Simulation summary

GeSc2SeTe3 in Imm2, #44, +1.5% uniaxial strain along [001] by GGA-PBE -> calculated smallest direct gap 0.236 eV
KFe2BiAs in I4mm by WC -> density of states within about 0.2 eV of the Fermi level 0.470 states/eV per atom, spin polarisation near the Fermi level 11.80 %, largest spin moment on one atom 2.064 μB
NaLiTe in P4/nmm, #129 by PET-OMAD-S (machine-learned potential) (remark: without LO-TO splitting) -> highest zone-center phonon frequency 354 cm⁻¹
ZrGe2SiO8 in Cmmm, #65, +0.8% biaxial strain in the (001) plane by revPBE -> energy relative to the unstrained cell 1.115 meV/atom, mean in-plane stress, positive in tension 2.123 GPa